Simulation summary

The 24 In atoms in amorphous InGaZnO4 generated with a cooling rate of 270 K/ps (defect-free, quenched sample 2) was studied in r2SCAN (remark: such values missed their lab check, which had only other elements; a learned potential made the glass), where its mean size of the quadrupole coupling C_Q of ¹¹⁵In (over all) equals 223 MHz, its mean size of the quadrupole coupling C_Q of ¹¹⁵In (over the 11 bonded to 5 O) equals 228 MHz and its mean size of the quadrupole coupling C_Q of ¹¹⁵In (over the 12 bonded to 6 O) equals 214 MHz.
Within TASK on r2SCAN geometries, Si3Ge (P-4m2) with As on 0.694% of the Si sites (2.5×10²⁰ cm⁻³) (ordered alloy, periodic array of neutral dopants, site beside 2 Si and 2 Ge, at the undoped r2SCAN lattice, site symmetry mm2, no spin-orbit coupling) (remark: the same calculation in HSE06 missed its lab check; another form is close in energy, and other methods may prefer it) is found to have an optical effective mass (undoped host with as many electrons in rigid bands) of 0.448 m_e and a unscreened plasma energy (undoped host with as many electrons in rigid bands) of 0.880 eV.
CHC adsorbed on Si-terminated hexagonal MoSi2(10-11) was studied in RPBE//rev-vdW-DF2 (remark: the same calculation in rev-vdW-DF2 missed its lab check), where its formation energy (against CH4(g) and H2(g)) equals 3.09 eV.
Within PBE0-D3(BJ)//ωB97X-D3(BJ), the gas-phase dissociative ionization e⁻ + Mo(NtBu)2(NH2) → Mo(NtBu)(NH2) + NtBu⁺ (rearranged) + 2 e⁻ (remark: not checked against measurements) is found to have a thermochemical threshold energy at 0 K of 10.51 eV.
Within r2SCAN on r2SCAN+rVV10 geometries, a Cl atom (in Cl4Ta; bonded to Ta; one of 2 alike) of reacted TaCl5 (split into Cl4Ta (on Al and Ru) and Cl (on Al and Ru)) on clean RuAl(110) surface (coverage 1.00 per nm²) (remark: other products may be lower) is found to have a Bader charge of Cl (ground state) of -0.57 e, a Bader charge of Cl (with the core hole, counting its charge) of 0.03 e and an adsorbate's gain of Bader electrons with the core hole (which overstates the charge transfer) of 0.76.
Within B3LYP-D4/C-PCM, the intermediate state in Si-Ge bond cleavage by OH⁻(aq) in SiGe represented by the cluster SiH(GeH3)(SiH3)-GeH3 (3 further explicit waters, etchant at 1 mol/L, direct path with no adduct; at this point: with the bond broken and a new group on the center) is found to have a Si-Ge distance (bond to the leaving group) of 4.127 Å, a Si-O distance (new bond) of 1.677 Å and an angle between the new bond and the bond to the leaving group of 48 degrees.
A surface Si atom (bonded to 3 Co and 3 Si, and to F of the adsorbate; 0.2 Å below the adsorbate-free surface's top heavy atom; one of 3 alike) beside reacted ClF3 (split into Cl (on Si) and 3 × F (on Si)) on uncovered (111) face of CoSi2 with a terminal silicon–cobalt–silicon trilayer (coverage 0.91 per nm²) was studied in r2SCAN ΔSCF on r2SCAN+rVV10 geometries (remark: its lab check passed, but had no case like this; other products may be lower), where its core-level Si 2p3/2 binding energy (from the Fermi level, calibrated to one measured line) equals 100.23 eV, its core-level Si 2p3/2 binding-energy shift (relative to the substrate's own line) equals 0.84 eV, its initial-state part of the Si 2p3/2 shift (relative to the substrate's own line) equals 0.59 eV and its final-state (screening) part of the Si 2p3/2 shift (relative to the substrate's own line) equals 0.25 eV.
Within scalar-relativistic r2SCAN, an isolated pair of neutral Be and Na atoms (lowest electronic state found, positive if the Na end is positive) is found to have a dipole moment (0.25 Å apart) of -0.83 D, a dipole moment (0.3 Å apart) of -0.70 D, a dipole moment (0.35 Å apart) of -1.38 D, a dipole moment (0.4 Å apart) of -2.06 D, a dipole moment (0.45 Å apart) of -2.10 D and a dipole moment (0.5 Å apart) of -2.06 D.